Task: estimate the MACE-MPA-0 (machine-learned potential) result for Y5Ge4 (C2/m).
Answer: elastic-constant Debye temperature T_D 334.4 K

Task: estimate the r²SCAN result for Mg2Ge2PAs3 (C2, No. 5).
Answer: elastic-constant Debye temperature T_D 325.0 K

Task: estimate the EAM (force field) result for Co5Ni4CuAg2 (Cm, No. 8).
Answer: elastic-constant Debye temperature T_D 309.3 K

Q: What does PBEsol give for ZrPtGa2 (Pnma, No. 62)?
A: The elastic-constant Debye temperature T_D is 353.3 K.

Q: What does Stillinger-Weber (force field) give for Zn3Hg4STe6 (Cm, No. 8)?
A: The elastic-constant Debye temperature T_D is 168.0 K.

Task: estimate the PBEsol result for CuInSTe (Cc, No. 9).
Answer: elastic-constant Debye temperature T_D 233.2 K

Task: estimate the PBEsol result for ZrAg4 (C2/m, No. 12) (remark: doubtful: it relaxed to a cell whose proportions differ from the given one's by over 8%).
Answer: elastic-constant Debye temperature T_D 243.6 K

Task: estimate the PBEsol result for Pt5Cu7 (C2/m, No. 12).
Answer: elastic-constant Debye temperature T_D 293.9 K